[PET-MAD-S 1.6 (machine-learned potential)] rhombohedral Sb (space group R-3m, no. 166), Sn_Sb defect, site fraction 1/32: substitution energy = 0.00 eV
[revTPSS] vacancy-ordered double perovskite K2PtBr6, S_Br defect, site fraction 1/24 (remark: doubtful: it includes the strain energy of another functional's geometry): substitution energy = 1.94 eV
[PET-OMat-S (machine-learned potential)] Pt2Ge (space group P31m, no. 157), Ga_Ge defect (site 2 of 2), site fraction 1/9: substitution energy = -0.46 eV
[SevenNet-l3i5 (machine-learned potential)] Ba2LaNbO6 (space group C2/m), F substituting for O (3-fold site), 1 in 18: substitution energy = -0.76 eV